First-principles data

* CuNi₄Ti [F4̄3m]: DFT-r2SCAN Fermi-level density of states 0.59 per eV per atom
* SnFe₈ [I4/mmm]: DFT-r2SCAN ΔE_f 0.12 eV per atom
* Sn₃Ca₃Sr₄N₂ [Cmmm]: DFT-r2SCAN optical reflectivity R at 450 nm 40 %, optical reflectivity R at 550 nm 40 %, optical reflectivity R at 633 nm 36 %, optical reflectivity R at 650 nm 36 %
* alpha-BeI₂ [Ibam]: r2SCAN+rVV10 n(I 5p) per atom summed over filled states 5.1, normalized first moment of the occupied I 5p projected density of states about the VBM -1.66 eV
* InCaRbCl₄ [I4mm]: r2SCAN+rVV10 principal EFG component V_zz at the Rb site -3.10 ×10²¹ V/m², EFG asymmetry (Rb) 0.00, Rb quadrupolar coupling constant C_Q (absolute value) 10.0 MHz, highest Rb NQR frequency 5.01 MHz, principal EFG component V_zz at the Ca site 0.59 ×10²¹ V/m², EFG asymmetry (Ca) 0.00
* U4PdGa12 [Im-3m]: DFT-r2SCAN n(Ga 4s) per atom summed over filled states 1.0, DOS-weighted average of E − E_F over occupied Ga 4s states -6.37 eV, n(Ga 4p) per atom summed over filled states 1.8, DOS-weighted average of E − E_F over occupied Ga 4p states -3.26 eV
* SiBr₃ [C2/m]: r2SCAN+rVV10 mean Bader atomic volume of silicon 9.3 Å³, mean Bader atomic volume of bromine 40.4 Å³
* Au₃Rb₂Cs [P4/mmm]: DFT-r2SCAN mean atoms-in-molecules (AIM) charge on Cs 0.76 e, mean atoms-in-molecules (AIM) charge on Rb 0.78 e, mean atoms-in-molecules (AIM) charge on Au -0.77 e